According to r2SCAN, marcasite iron disulphide [Pnnm] (under uniaxial strain of +2.4% in the [010] direction, other dimensions fixed) has a directional harmonic mean hole mass ⟨1/mh*⟩⁻¹ of 0.888 m_e, a ΔE vs. the undeformed cell of 9.156 meV/atom and a σ (uniaxial, tension positive) of 8.995 GPa.
At the BLYP level, Bi₂AlS₄I [C2/m] (remark: doubtful) shows a directional harmonic mean hole mass ⟨1/mh*⟩⁻¹ of 0.896 m_e.
According to mTASK, Y₄C₃ [I-43d] (at p = 4.5 GPa) has a directional harmonic mean hole mass ⟨1/mh*⟩⁻¹ of 0.209 m_e.
According to PBEsol, CrAlF₆ [Fm-3m] (remark: doubtful) has a directional harmonic mean hole mass ⟨1/mh*⟩⁻¹ of 4.690 m_e.
According to AK13, Hf₂TiS₄Se₂ [P3m1] has a directional harmonic mean hole mass ⟨1/mh*⟩⁻¹ of 0.408 m_e.
At the SCAN level, HfZr₃SnO₁₀ [R3m] shows a directional harmonic mean hole mass ⟨1/mh*⟩⁻¹ of 0.879 m_e.
According to r2SCAN+D3(BJ), NbSeSH [R3m] (-4.5% uniaxial strain along [11-20]) has a directional harmonic mean hole mass ⟨1/mh*⟩⁻¹ of 0.685 m_e, a ΔE vs. the undeformed cell of 23.00 meV/atom and a σ (uniaxial, tension positive) of -10.82 GPa.
According to TASK, C₆H₂B₂Cl₂O₄ [P-1] (at p = 2 GPa) (remark: doubtful) has a directional harmonic mean hole mass ⟨1/mh*⟩⁻¹ of 1.586 m_e.
According to LDA, C6H5FN2S2 [P21/c] (remark: doubtful) has a directional harmonic mean hole mass ⟨1/mh*⟩⁻¹ of 4.073 m_e.
At the PBEsol level, K₂TlPO₄ [Imm2] ((001) in-plane biaxial strain of -1.5%) (remark: doubtful) shows a directional harmonic mean hole mass ⟨1/mh*⟩⁻¹ of 1.225 m_e.
According to vdW-DF2, LiSr2AgO4 [P4/mmm] has a directional harmonic mean hole mass ⟨1/mh*⟩⁻¹ of 1.102 m_e, a shear modulus (VRH average) of 38.73 GPa, a Young's modulus E in the Hill approximation of 100.4 GPa, an elastic stiffness constant C11 of 206.5 GPa and an elastic stiffness constant C12 of 39.52 GPa.
According to WC, Mg₄HgS₂Te₃ [Cm] has a directional harmonic mean hole mass ⟨1/mh*⟩⁻¹ of 0.600 m_e.